{"formula": "non-crystalline HfO₂ with 6.7 surface OH groups per square nanometer", "case": "reaction HfCl4 → HfCl3* + Cl* at a full inhibitor layer of dichlorodimethylsilane (bound by SiMe2Cl2 + H* → SiC2H6Cl* + HCl; 3.3 per nm²), less one molecule per cell,, slab cell with a surface area of 1.19 nm²", "xc": "HSE06-D3(BJ)//r2SCAN+rVV10", "remark": "not checked against measurements; an unconfirmed saddle; one patch of a glass that a learned potential made", "saddle-point energy relative to the isolated reactants [eV]": -0.41, "reaction barrier from the adsorbed state [eV]": 0.91, "shift of the transition-state energy by the inhibitor, inhibited less uninhibited surface, each at its best site [eV]": 1.95}
{"formula": "bare TiN(100)", "case": "reaction Ru(tmm)(CO)3 → Ru(tmm)(CO)2* + CO* (Ru(tmm)(CO)3 = tricarbonyl(trimethylenemethane)ruthenium) at a full inhibitor layer of phenol (bound by phenol → C6H5O* + ½ H2; 5.6 per nm²), 1.78 nm² cell", "xc": "optB88-vdW//r2SCAN+rVV10", "remark": "not checked against measurements; a surface atom is drawn up, over an unknown barrier; from a constrained structure, not a true saddle", "saddle-point energy relative to the isolated reactants [eV]": 5.53, "reaction barrier from the adsorbed state [eV]": 6.06, "shift of the transition-state energy by the inhibitor, inhibited less uninhibited surface, each at its best site [eV]": 6.11}
{"formula": "non-crystalline SiO₂ with 4.1 surface OH groups per square nanometer", "case": "reaction O-[C3H9Si]* + Cu(hfac)2 → O-Cu(hfac)* + [C3H9Si]hfac (Cu(hfac)2 = bis(hexafluoroacetylacetonato)copper) at a full inhibitor layer of (dimethylamino)trimethylsilane (bound by SiMe3(NMe2) + H* → SiC3H9* + C2H7N; 2.8 per nm²), slab cell with a surface area of 1.45 nm²", "xc": "r2SCAN+rVV10", "remark": "not checked against measurements; one patch of a glass that a learned potential made; the slab has a lower form", "saddle-point energy relative to the isolated reactants [eV]": 1.73, "reaction energy before product desorption, relative to the separated reactants [eV]": 0.87, "reaction energy from the separated reactants to the separated products [eV]": 0.89}
{"formula": "bare W(110) surface", "case": "reaction HfCl4 → HfCl3* + Cl* at a full inhibitor layer of octylphosphonic acid (bound by OctPO3H2 → PC8H18O3* + ½ H2; 5.4 per nm²), less one molecule per cell,, slab cell with a surface area of 1.48 nm²", "xc": "r2SCAN+rVV10", "remark": "not checked against measurements; a structure isn't fully relaxed; the reference layer relaxed to a lower form; the top may be a constrained point on the way into the layer; the true top may be higher", "saddle-point energy relative to the isolated reactants [eV]": 1.46, "shift of the transition-state energy by the inhibitor, inhibited less uninhibited surface, each at its best site [eV]": 4.48}
{"formula": "bare WC(0001), ending in W", "case": "reaction Hf(NEtMe)4 → Hf(NEtMe)3* + NEtMe* (Hf(NEtMe)4 = tetrakis(ethylmethylamido)hafnium), 0.88 nm² cell", "xc": "r2SCAN+rVV10", "remark": "this method missed its lab check on barriers; crowded by its periodic images", "saddle-point energy relative to the isolated reactants [eV]": -3.05}
{"formula": "bare Ru(0001) surface", "case": "reaction Si(OH)(OtBu)3 → Si(OH)(OtBu)2* + OtBu* (Si(OH)(OtBu)3 = tris(tert-butoxy)(hydroxy)silane) at a full inhibitor layer of butanethiol (bound by BuSH → C4H9S* + ½ H2; 5.7 per nm²), slab cell with a surface area of 1.57 nm²", "xc": "r2SCAN+rVV10", "remark": "not checked against measurements; a surface atom is drawn up, over an unknown barrier; from a constrained structure, not a true saddle", "saddle-point energy relative to the isolated reactants [eV]": 6.89, "reaction barrier from the adsorbed state [eV]": 7.64, "shift of the transition-state energy by the inhibitor, inhibited less uninhibited surface, each at its best site [eV]": 8.32}
{"formula": "amorphous Al2O3 with 7.2 OH per nm²", "case": "reaction O-H* + MoO2Cl2 → O-MoO2Cl* + HCl at a full inhibitor layer of (dimethylamino)dimethyl(3,3,3-trifluoropropyl)silane (bound by SiMe2(C2H4CF3)(NMe2) + H* → SiC5H10F3* + C2H7N; 1.8 per nm²), less one molecule per cell,, 1.11 nm² cell", "xc": "rev-vdW-DF2//r2SCAN+rVV10", "remark": "not checked against measurements; one patch of a glass that a learned potential made; the slab has a lower form", "saddle-point energy relative to the isolated reactants [eV]": -0.53, "reaction barrier from the adsorbed state [eV]": 0.80, "reaction energy before product desorption, relative to the separated reactants [eV]": -0.77, "reaction energy from the separated reactants to the separated products [eV]": -0.67}
{"formula": "non-crystalline Si₃N₄ with 4.3 surface NH₂ and 4.3 surface NH per square nanometer", "case": "reaction N-[C6H12BO2]* + HfCl4 → N-HfCl3* + [C6H12BO2]Cl at a full inhibitor layer of pinacolborane (bound by HBpin + H* → BC6H12O2* + H2; 1.7 per nm²), slab cell with a surface area of 1.16 nm²", "xc": "HSE06-D3(BJ)//r2SCAN+rVV10", "remark": "not checked against measurements; an unconfirmed saddle; its edge-sharing tetrahedra may be unusually reactive; one patch of a glass that a learned potential made; the slab has a lower form", "saddle-point energy relative to the isolated reactants [eV]": -0.12, "reaction barrier from the adsorbed state [eV]": 1.76}